Calculated properties

r2SCAN+rVV10//rev-vdW-DF2 run on reaction 5 Al(C2H5)3(g) + 2 Ni(CH2CHCH2)2(g) → Ni2Al3(s) + 2 Al(CH2CHCH2)(C2H5)2(g) + 11 C2H4(g) + 3 C2H2(g) + 15/2 H2(g) (remark: this method missed its lab check, putting depositions too far uphill) finished: E_elec(products) − E_elec(reactants) = 13.39 eV, Gibbs reaction energy at 200 °C, all gases at 1 bar each = 1.08 eV, Gibbs reaction energy at 300 °C, all gases at 1 bar each = -1.05 eV, Gibbs reaction energy at 400 °C, all gases at 1 bar each = -3.18 eV
DD-PBE0 run on N_O in low-density a-InGaZnO4 (5.24 g/cm³), at an O site originally bonded to Zn at 2.02 Å, Zn at 2.04 Å, In at 2.22 Å, In at 2.23 Å, Fermi level at the conduction band minimum, against ½N2 and ½O2 (remark: a learned potential made the glass; not checked against measurements, and a related check on crystals missed; a single hole may be bound too weakly; one site in one model) finished: ΔE_f (charge 0) = 4.87 eV